Computed values

[DFT-PBEsol] ReMoO6 (P4mm), Nb dopant on a Mo site, 1 of 4 replaced: lattice constant a = 5.332 Å, unit cell dimension c = 3.854 Å, average of the 6 shortest interatomic distances from the doping site = 1.964 Å, change in average atomic volume = 1.384 %
[DFT-PBEsol] L12 NbCo3(111) slab (Pm-3m), t_film = 8.3 Å: near-Fermi-level density of states (DOS, window half-width ≈ 0.2 eV) = 1.588 states/eV per atom
[DFT-PBE] Sc2InAlGaN5 (Cm): avg. distance from Al to its 5 NNs = 2.114 Å, avg. distance from Ga to its 5 NNs = 2.109 Å
[MEAM (force field)] CoNi2Al3 (P4/mmm) (remark: doubtful: it relaxed to a cell whose proportions differ from the given one's by over 8%): volume = 11.9 A^3/atom